Simulation summary

Within r2SCAN, a neutral vacant Zn site in ZnSi7P2 (I-4m2, #119) is found to have a change in total cell magnetization due to one vacancy of 0.00 Bohr magnetons.
Within r2SCAN, BiNb11Te16 (Pm) is found to have a crystal density of 7.03 g/cm³, a decomposition energy (negative if stable) of 70 meV atom⁻¹, an E_coh of 4.37 eV atom⁻¹ and a density of states at the Fermi energy of 0.45 per eV per atom.
Within r2SCAN, the (110) surface of LiAgHgSnS4 (I-4) is found to have a surface energy σ of 0.42 J/m².
Mn2Co2Al intermetallic (I4/mmm, #139) was studied in r2SCAN, where its G-modulus equals 93 GPa and its modulus of elasticity equals 226 GPa.